Computed values

PtO(a) → Pt(a) + O(a) dissociation step on the Pt(111) facet by rev-vdW-DF2 (remark: this method puts whole depositions too far uphill) => reaction energy with each species adsorbed separately 0.05 eV
Ga2O3 with an amorphous structure, O atom (bonded to 3 Ga at 1.84 to 1.97 Å), defect-free, melt-quenched sample 3 by HSE06 on r2SCAN geometries (remark: such values missed their lab check; a learned potential made the glass) => nuclear quadrupole coupling constant C_Q of ¹⁷O 5.79 MHz
reaction MoCl5* + B* → MoCl4* + BCl* on the Mo(321) surface by harmonic transition-state theory on RPBE//rev-vdW-DF2 (remark: the barrier may be far too high, as the path may not begin at the reactant's lowest pose; further bonds break past the saddle) => log10 of the forward rate constant in site⁻¹ s⁻¹ at 200 °C and unit coverages 1.7, log10 of the forward rate constant in site⁻¹ s⁻¹ at 300 °C and unit coverages 3.6, log10 of the forward rate constant in site⁻¹ s⁻¹ at 400 °C and unit coverages 5.0, log10 of the reverse reaction rate per site in s⁻¹ at unit coverages and 300 °C -1.5
amorphous In-Zn oxide (In:Zn = 2:1), Zn atom (bonded to 4 O; 3.39 Å from the defect) at an O vacancy holding two H (charge +2; as one H on metal and a hydroxyl; the missing O was bonded to 2 In and 2 Zn; nearest metals In at 2.0 Å, Zn at 2.1 Å, In at 2.7 Å, Zn at 3.3 Å and Zn at 3.4 Å) by LAK on r2SCAN geometries (remark: such values missed their lab check; a learned potential made the glass) => ⁶⁷Zn NMR quadrupolar coupling parameter C_Q 32.0 MHz
N on O's site in amorphous In-Ga oxide (In:Ga = 1:2), at an O site originally bonded to Ga at 1.79 Å, Ga at 1.83 Å by DD-PBE0 (remark: a learned potential made the glass; not checked against measurements, and a related check on crystals missed; one site in one model) => trap depth Ec − Et (+/-) 1.32 eV, trap level Et − Ev (+/-) 2.75 eV
gas-phase DEA channel CF3SF5 + e⁻ → SF5⁻ + CF3, parent molecule: trifluoromethylsulfur pentafluoride by PBE0-D3(BJ)//ωB97X-D3(BJ) (remark: not checked against measurements) => thermochemical onset at 0 K -1.34 eV
Co (P63/mmc, hexagonal), freestanding 1.19 nm thick membrane with (0001) surface orientation, made, 6 atomic layers thick, [1-100] transport direction, T = 300 K by DFT (PBEsol) (remark: not checked against measurements; a lower magnetic state may have been missed) => ballistic conductance per unit width 18.1 G₀/nm, area-specific ballistic conductance G_bal/A 1.18 ×10¹⁵ S/m², ratio of ballistic conductance per cross-sectional area to that of the bulk 1.08, σ/σ_bulk (same constant τ) 1.17, percentage of ballistic conductance carried by majority-spin electrons 41 %
low-density a-InGaZnO4 model with ρ = 5.53 g·cm⁻³, O atom (neighbours Zn at 1.98 Å (which has 5 O), Zn at 1.99 Å (4 O), Zn at 2.04 Å (4 O), In at 2.05 Å (5 O)), defect-free, melt-quenched sample 8 by LAK ΔSCF on r2SCAN geometries (remark: not checked against measurements; a learned potential made the glass) => core-electron binding energy shift ΔCEBE of O 1s from the O mean in the defect-free film -0.06 eV
breaking of the Si-N bond by NH2O⁻(aq) in SiN_x modeled as the cluster Si(OH)3-N(SiH3)2, 3 extra explicit H2O, [etchant] = 1 M, associative pathway by ωB97M-V/SMD//B3LYP-D4 (remark: this method missed its lab check; ωB97M-V's Si-N barriers are far below those from measured etch rates) => gas-phase electronic contribution to the activation free energy at 25 °C 66.8 kJ mol⁻¹, continuum solvation correction ΔΔG_solv to the free-energy barrier at 25 °C -4.3 kJ mol⁻¹, zero-point energy contribution to the Gibbs free energy of activation at 25 °C 0.8 kJ mol⁻¹, thermal enthalpy contribution to the Gibbs free energy of activation at 25 °C -3.7 kJ mol⁻¹, −TΔ‡S (25 °C) 11.1 kJ mol⁻¹
(2×1) Si(100) with one fluorine atom chemisorbed on each atom of the surface dimers, etch step (*Si)CF3 + HF(g) → *SiF + CHF3(g) (HF breaking the last C-Si back bond; once the site has reacted with 2 F2; C in place of the reacting Si atom), supercell cross-section 1.18 nm² by r2SCAN+rVV10 (remark: may include the relief of strain in an etched pit) => Si–F distance of the newly created bond at the product geometry 1.61 angstrom
the gas-phase dissociation InCl2(PH3)⁺ → InCl(PH3) + Cl⁺ by ωB97M-V//ωB97X-D3(BJ) (remark: not checked against measurements) => dissociation energy at 0 K 8.13 eV
clean GaN(10-10) surface, neutral P atom on N's site, periodic surface cell, 1.32 nm² by rev-vdW-DF2//r2SCAN+rVV10 (remark: r2SCAN+rVV10 missed its lab check) => segregation energy, 6th atomic layer → first (top) atomic layer (negative = favourable) -2.20 eV, E(layer 2) − E(layer 6) -0.52 eV, ΔE_seg from layer 6 to layer 3, negative when the atom prefers layer 3 -0.31 eV, energy change on moving the atom from the sixth to the fourth layer -0.07 eV
bare hexagonal La2O3(0001), Cl atom (in Cl3Hf; bonded to Hf) of the adsorbed product of the step HfCl4 → HfCl3* + Cl*, coverage 0.83 per nm² by r2SCAN ΔSCF on r2SCAN+rVV10 geometries (remark: not checked against measurements; the product may have lower forms; a little less sure, as it converged slowly) => ΔEB(Cl 2p3/2) relative to Hf-bonded Cl in HfCl4 gas -3.41 eV, final-state component ΔE_final of the Cl 2p3/2 shift from Cl bonded to Hf in HfCl4 gas -0.91 eV
gas-phase reaction GeCl3(NHMe) → GeHCl3 + HN=CH2 by r2SCAN-D4//PBE0-D3(BJ) (remark: not checked against measurements) => single-step barrier height in enthalpy at 298 K 298.5 kJ mol⁻¹
gaseous IrO(OH)⁺, doublet, cation of: hydroxooxoiridium by ωB97X-D3(BJ) => Hirshfeld charge q(Ir) 0.87 e, charge from Hirshfeld population analysis on the lone O bound to the central Ir -0.01 e, Hirshfeld partial charge of the OH fragment 0.14 e, Ir Hirshfeld spin population 0.90, Hirshfeld spin population on the terminal O atom bonded to the central Ir 0.10, spin population (Hirshfeld) of the hydroxido ligand 0.00
amorphous Al2O3 on bixbyite In2O3(001), Al atom (bonded to 6 O at 1.83 to 2.16 Å; 4.4 Å into the amorphous Al2O3 from the interface) in a stack by r2SCAN ΔSCF on HSE06 geometries (remark: atoms' shifts narrowly missed their lab check; one small model of the interface; the frozen core made Al's shifts 12% off in test molecules) => Al 2p binding energy shift relative to the average inside the amorphous Al2O3 0.36 eV
gaseous SnCl3(OH), name: trichloro(hydroxo)tin by r2SCAN-D4//ωB97X-D3(BJ) (remark: not checked against measurements) => IP_vert 11.11 eV, ionization energy (adiabatic) 10.76 eV, E(neutral) − E(anion) with both at the neutral equilibrium geometry 1.03 eV, EA (adiabatic) 2.39 eV, vertical detachment energy of the anion 3.60 eV
wurtzite GaN, interstitial O atom, net magnetization 1 μB (q = +1), 0 μB (q = 0) by HISS (remark: the same atoms are lower as another defect; such values missed their lab check) => vertical transition energy for radiative electron capture, initial charge state +1 1.52 eV, vertical absorption energy for exciting an electron from the defect at charge 0 to the conduction band 3.87 eV, Eem for hole capture at q = 0 (vertical, if radiative) 0.18 eV, optical ionization energy (vertical) for hole detrapping from charge +1 2.54 eV
polar orthorhombic (Pca21) ZrO2 with Nb on 3.12% of the cation sites and N on 1.56% of the anion sites, stress-free, one quasi-random Zr31NbO63N cell, single domain, axis 1 the long one and 3 along the polarization as counted from fluorite by DFT-LDA (remark: not checked against measurements) => piezoelectric modulus d33 -3.2 pm/V, piezoelectric modulus d31 -1.1 pm/V, piezoelectric modulus d32 -3.0 pm/V, piezoelectric modulus d15 -2.4 pm/V, piezoelectric modulus d24 9.4 pm/V, effective d33,f of a film clamped by its substrate, along c -4.59 pm/V
amorphous In-Ga-Zn oxide (In:Ga:Zn = 1:3:2), O atom (bonded to 1 Ga and 2 Zn at 1.80 to 1.97 Å), defect-free, quenched sample 2 by LAK on r2SCAN geometries (remark: such values missed their lab check; a learned potential made the glass; the sign means little, as η is near 1) => nuclear quadrupole coupling constant C_Q of ¹⁷O -4.05 MHz
cubic Sc2O3 (Ia-3, cubic), B substitutional on O by DD-RSH-CAM (remark: the host's gap may be too wide) => trap level Et − Ev (4+/3+) 4.22 eV, trap depth Ec − Et (4+/3+) 3.06 eV, trap level Et − Ev (3+/2+) 4.76 eV, trap depth Ec − Et (3+/2+) 2.51 eV, trap level Et − Ev (0/-) 5.26 eV, trap depth Ec − Et (0/-) 2.02 eV
SiCl4 on the aminated (001) surface of monoclinic HfO2, carrying 3.8 bridging NH2 and 3.8 bridging OH groups per nm², 0.95 intact molecules per nm² by RPBE-D3//r2SCAN+rVV10 (remark: not checked against measurements; the surface is metastable, as it has a lower form) => binding energy to the surface (negative if bound) -0.86 eV
CH3N(CH3)CH2CHN(CH3)CH3 adsorbed on Ni/Si-terminated NiSi(010) (axes b < a < c) by rev-vdW-DF2 (remark: this method missed its lab check) => formation energy w.r.t. CH4(g) + NH3(g) + H2(g) 3.88 eV
aqueous-phase ligand exchange [Cu(H2O)4]⁺ + C3H6NO2⁻ → [Cu(C3H6NO2)(H2O)] + 3 H2O, ligand, in any protonation state: L-alaninate by ωB97M-V/SMD//B3LYP-D4 with 12 explicit outer waters plus a DLPNO-CCSD(T) correction found without them (remark: the same calculation in ωB97M-V/SMD missed its lab check; the method's mean absolute error on like measurements is 2.3 log units) => log10 of the stability constant at 25 °C 8.9
hexafluoroacetylacetone (enol) adsorbed on α-quartz SiO2(0001) with 9.7 geminal silanols per nm², 0.70 intact molecules per nm² by r2SCAN+rVV10 => min. d(H···O), H-bond with surface O-H as the donor 1.74 angstrom, largest Δr(C–O) upon adsorption 0.015 angstrom, largest change in d(C–C) from the free to the adsorbed molecule -0.015 angstrom, largest Δr(C–F) upon adsorption 0.012 angstrom
the reactant complex of the gas-phase reaction Si(CH3)3(N(CH3)2) + cyclo[OSiH2OSiH2] → Si(CH3)3(OSiH2OSiH2N(CH3)2), singlet; second reactant: a molecular model of a siloxane ring of two Si; surface modeled: silica by r2SCAN-D4//ωB97X-D3(BJ) (remark: not checked against measurements) => enthalpy minus the summed enthalpies of the isolated reactants, all at 298 K -53.1 kJ mol⁻¹
Rh (Fm-3m, cubic), freestanding 0.67 nm thick membrane with (110) surface orientation, made, slab of 5 atomic layers, ordered N adlayer (9.8 atoms/nm²) on the top surface, 300 K, transport along [1-10] by RPBE on rescaled r2SCAN geometries (remark: not checked against measurements; functionals differ widely on its moments) => ballistic Landauer conductance per unit width at μ − EF = -0.2 eV 13.3 G₀/nm, ballistic Landauer conductance per unit width at μ − EF = -0.1 eV 12.3 G₀/nm, ballistic Landauer conductance per unit width at μ − EF = +0.1 eV 11.7 G₀/nm, ballistic Landauer conductance per unit width at μ − EF = +0.2 eV 11.6 G₀/nm
Al4Ca (I4/mmm, tetragonal), Ca-on-Al antisite, crystallographic position 4d, occupied by Al in the ideal crystal by RPBE + dilute-defect thermodynamics (remark: not checked against measurements) => effective defect formation energy in the stoichiometric compound at low temperature 2.52 eV
amorphous Si3N4 surface with 4.3 NH2 nm⁻² and 4.3 NH nm⁻², reaction EtSH → SEt* + H* (by S-H scission, opening one of the surface's Si-N bonds; EtSH = ethanethiol), simulation cell cross-section 1.16 nm² by optB88-vdW//r2SCAN+rVV10 (remark: not checked against measurements; its edge-sharing tetrahedra may be unusually reactive; one patch of a glass that a learned potential made; the slab has a lower form) => ΔEr for forming the adsorbed products from the non-interacting reactants -0.61 eV
reaction Co(iPr-amd)2(g) + 3/2 Al(CH3)2Cl(g) → CoAl(s) + 1/2 AlCl3(g) + 17/6 CH3CHCH2(g) + 2 CH3CN(g) + 2 HCN(g) + 9/2 CH4(g), iPr-amd: N,N'-diisopropylacetamidinate by RPBE//rev-vdW-DF2 (remark: this method missed its lab check, putting depositions too far uphill) => E_elec(products) − E_elec(reactants) 0.61 eV, ΔrG at 200 °C, pi = 1 bar for every gas -6.89 eV, ΔrG at 300 °C, pi = 1 bar for every gas -8.29 eV, ΔrG at 400 °C, pi = 1 bar for every gas -9.66 eV
Pd (Fm-3m, cubic), C at a vacancy trap site, C coordinated by 5 Pd, vacancy formation energy included, C referenced to diamond by RPBE on rescaled r2SCAN geometries (remark: not checked against measurements; run without spin, though r2SCAN would give the crystal moments; a site further from the vacancy may bind it more) => dissolution energy neglecting zero-point vibrations 1.38 eV
AlH(CH3)2Br_ad → AlH(CH3)Br_ad + CH3_ad step on the Al3Ta(110) slab by non-spin-polarized r2SCAN+rVV10//rev-vdW-DF2 (remark: the same calculation in rev-vdW-DF2 missed its lab check; these minima needn't be the lowest) => forward activation energy from the local minimum immediately preceding the transition state 0.057 eV, activation energy for the back reaction from the local minimum just after the saddle point 0.045 eV